gaseous SiH3(StBu), name: (tert-butanethiolato)silane
functional: ωB97M-V//ωB97X-D3(BJ)
remark: not checked against measurements; the ion is at best metastable
adiabatic electron affinity (EA_a): -0.61 eV
vertical detachment energy of the anion: 1.04 eV

gaseous SO, name: sulfur monoxide
functional: ωB97M-V//ωB97X-D3(BJ)
adiabatic electron affinity (EA_a): 1.13 eV

gaseous CF3CFCCCF3
functional: ωB97M-V//ωB97X-D3(BJ)
remark: not checked against measurements
adiabatic electron affinity (EA_a): 2.85 eV

gaseous SiEt2, name: diethylsilicon
functional: PBE0-D3(BJ)//ωB97X-D3(BJ)
remark: this method's mean absolute error is over its lab check's limit
adiabatic electron affinity (EA_a): 0.65 eV

gaseous BMe2(StBu), name: (tert-butanethiolato)dimethylborane
functional: r2SCAN-D4//ωB97X-D3(BJ)
remark: not checked against measurements; the ion is at best metastable
adiabatic electron affinity (EA_a): -0.38 eV
vertical detachment energy of the anion: 0.53 eV

gaseous SiCl3SiCl2SiCl2
functional: ωB97M-V//ωB97X-D3(BJ)
remark: not checked against measurements
adiabatic electron affinity (EA_a): 3.37 eV

gaseous AlMe(CH2tBu), name: methyl(neopentyl)aluminium
functional: ωB97M-V//ωB97X-D3(BJ)
remark: not checked against measurements
adiabatic electron affinity (EA_a): 1.03 eV

gaseous Ge(OH)(dmamp), name: (1-dimethylamino-2-methyl-2-propoxo)(hydroxo)germanium
functional: B2GP-PLYP-D3(BJ)//ωB97X-D3(BJ)
remark: not checked against measurements; the ion is at best metastable; a dipole-bound anion wouldn't show in this basis
adiabatic EA (anion rearranges during geometry optimization): -0.40 eV